Computed values

Task: estimate the r²SCAN result for tetragonal Ca3Mg (P4/mmm, no. 123).
Answer: bulk resistivity times mean free path along the axis where the product is largest 15.3 ×10⁻¹⁶ Ω m²

Q: What does r²SCAN give for YAg2Zn3 (P6/mmm)?
A: The bulk resistivity times mean free path along the axis where the product is largest is 13.9 ×10⁻¹⁶ Ω m².

Q: What does r²SCAN give for orthorhombic NiIrSi2 (Pmc21, no. 26)?
A: The bulk resistivity times mean free path along the axis where the product is largest is 37.9 ×10⁻¹⁶ Ω m².

Task: estimate the r2SCAN+rVV10 result for monoclinic La4CSe3 (P2/c, no. 13).
Answer: bulk resistivity times mean free path along the axis where the product is largest 42.1 ×10⁻¹⁶ Ω m²